First-principles data

| Formula | Space group | System | Functional | Remark | Result |
|---|---|---|---|---|---|
| Lu₃Ni₆Si₂ | Im3̄m, cubic | - | DFT-r2SCAN | - | ρ 9.78 g/cc; energy above the lowest-energy combination of other phases -17 meV per atom; atomization energy per atom 5.25 eV/atom; D(EF) 0.27 per eV per atom |
| Ba₂SeS | R3̄m, rhombohedral | - | DFT-HSE06 | - | calculated direct gap Eg^dir 3.10 eV |
| MgGeP2 | I-42d | - | r2SCAN for the defects, against the other code's G0W0 band edges | - | p-type pinning level above the G0W0 valence band edge 0.77 eV; depth of the n-type pinning level below the G₀W₀ quasiparticle CBM 0.01 eV |
| WC-type RuB | - | neutral Ru vacancy | r2SCAN with the RPA's correction | - | Ru vacancy formation energy with RPA correction 3.85 eV |
| LaAsOS2 | P4/nmm | - | rev-vdW-DF2 | - | ρ 4.85 g/cc; energy above the lowest-energy combination of other phases 95 meV per atom |
| Bi3ScO6 | R-3 | - | r2SCANh | - | formation energy from the elements -1.84 eV/atom |
| ZnSe₂ | P4̄2₁m, tetragonal | - | DFT-r2SCAN | - | ρ 4.81 g/cc; energy above the lowest-energy combination of other phases 97 meV per atom; atomization energy per atom 2.65 eV/atom |
| HfSe₅ | Cmcm, orthorhombic | neutral Hf vacancy | r2SCAN+rVV10 | - | vacancy-induced Δμ_tot 0.38 μ_B |
| CaPdSn | Pnma, orthorhombic | - | DFT-r2SCAN | - | formation energy from the elements -0.84 eV/atom |
| Mg₃Pt₃Zn₂ | P6₃/mcm, hexagonal | - | DFT-r2SCAN | - | mean E_vac for a set of vacancies 0.91 eV |
| Pd3PtBi4 | Cm | (22-1) surface | DFT-r2SCAN | - | E_surf 0.65 J/m2 |
| Hf3CdC2 | P63/mmc | - | DFT-r2SCAN | - | net magnetic moment μ 0.00 μB/atom |
| PbTb5Te4 | I4/m | neutral Te vacancy, Te-rich | r2SCAN+rVV10 | - | formation energy 4.15 eV |
| (010) Mn₂Al₁₃ surface | P1̄, triclinic | - | DFT-r2SCAN | - | E_surf 1.06 J/m2 |
| Sr₂RuNbO₆ | P2₁/c, monoclinic | - | DFT-r2SCAN | - | net magnetic moment μ 0.10 μB/atom |
| Li7NbO6 | R3 | - | DFT-r2SCAN | - | energy change ΔE on sulphurisation with H₂S -0.78 eV per H₂S |
| Ba₅In₂I₂ | Cmce, orthorhombic | neutral I vacancy | r2SCAN+rVV10 | - | vacancy-induced Δμ_tot 0.00 μ_B |
| (0001) Rh₃Tl₂S₂ surface | R3̄m, rhombohedral | - | r2SCAN+rVV10 | - | E_surf 0.78 J/m2 |
| (001) MgGa₂SiAs₄ surface | I4̄2m, tetragonal | - | DFT-r2SCAN | - | E_surf 0.86 J/m2 |
| Ta₄Nb₇AsO₂₈F₄ | Cmm2, orthorhombic | - | DFT-HSE06 | - | mean atomic volume 11.9 Å³/atom |
| La₂MgMoO₆ | P1̄, triclinic | - | r2SCAN+U | - | modulus of elasticity in shear 65 GPa; modulus of elasticity in tension 172 GPa |
| PbIn₂₆N₂₇ | F4̄3m, cubic | - | r2SCANh | - | calculated bandgap energy 0.00 eV |
| Ba₇Sr₈CrO₁₆ | C2/m, monoclinic | - | r2SCAN0 | the magnetic order is undecided | maximum local magnetic moment 3.27 μ_B; net magnetization 0.08 T; lowest energy among non-FM spin configurations, referenced to FM 0.0 meV per magnetic atom |
| dolomite-type BaSn(BO₃)₂ | - | - | DFT-HSE06 | - | HSE06 Fermi surface complexity factor for electrons 1.1; me* (HSE06, lightest direction) 0.54 m₀; HSE06 electron effective mass along the heaviest direction 1.35 m₀; minimum vertical separation between the two lowest conduction bands near the CBM (HSE06) 2.14 eV; assured HSE06 conduction-band complexity factor 1.1; assured m*_DOS,e (HSE06) 0.70 m₀ |